Crystal	Symmetry	Theory	Result	experiment
benitoite-type KO9P3Zn	-	r2SCAN	magnetic moment 0.00 μB/atom	-
cadmium selenocyanate (Cd(SeCN)2)	P21/c	r2SCAN	E_f 0.17 eV/atom	-
lithium chloride (LiCl)	P63mc	r2SCAN	density 1.72 g/cm3; E_compound − E_competing phases -2016 meV atom⁻¹; cohesive energy 3.51 eV/atom	LiCl (Fm-3m): cohesive energy 689.66 kJ/mol (298 K); LiCl (rock salt, Fm-3m): density 2.068 g/cm³ (295 K, X-ray density)
K3Na3(NO2)Br5	P-1	r2SCAN	volume 26.5 Å^3/atom	-